Computed values

Mo3 Ti2 (space group #12), (100) surface, 6.3 Å film
functional: DFT-PBE
remark: doubtful: it includes the strain energy of another functional's geometry
surface energy: 2.33 J/m2

L12 MnNi3 (space group Pm-3m), (111) surface, 6.1 Å film
functional: DFT-PBEsol
surface energy: 2.45 J/m2

Ru1 Te1 Ti1 (space group #216), (110) surface, 4.3 Å film
functional: DFT (r2SCAN)
surface energy: 1.35 J/m2

N3 Nb1 Ta2 (space group #44), (010) surface, 13.5 Å film
functional: DFT-PBEsol
surface energy: 3.43 J/m2

Ag3 Ta1 (space group #221), (111) surface, 7.2 Å film
functional: DFT-PBE
surface energy: 1.03 J/m2

Ge1 Se1 Sn1 Te1 (space group #8), (010) surface, 6.3 Å film
functional: DFT-PBE
remark: doubtful: it includes the strain energy of another functional's geometry
surface energy: 0.28 J/m2

hcp Cu, (0001) surface, 8.2 Å film
functional: EAM (force field)
surface energy: 1.22 J/m2
measured: Cu (Fm-3m): mean surface energy 1.75 J/m² (in ultra high vacuum or helium)

Pb1 S1 Sn1 Te1 (space group #160), (112̄0) surface, 4.3 Å film
functional: DFT-PBEsol
surface energy: 0.23 J/m2